Computed values

DFT-PBEsol gives Al substituting for Pt (Al(Pt)) (site 1 of 2) in a sheet of ordered Hf₀.₅Ti₀.₅PtSe₄ (sublattice concentration 1/4) a unit-cell parameter a of 6.142 Å, a length of lattice vector b of 7.031 Å, an out-of-plane distance between the outermost atoms of 3.305 Å, an average distance from the dopant site to its 6 nearest neighbors of 2.553 Å and a per-atom area change ΔA/A_0 of -0.497 %.

DFT-PBEsol gives O substituting for N (next to 5 Ti and 1 Zr) in ZrTi4N5 (space group I4/m) (1 in 15) a unit-cell parameter a of 6.781 Å, a c lattice constant of 4.306 Å, an average distance from the dopant site to its 6 nearest neighbors of 2.236 Å and a volume change per atom of 0.293 %.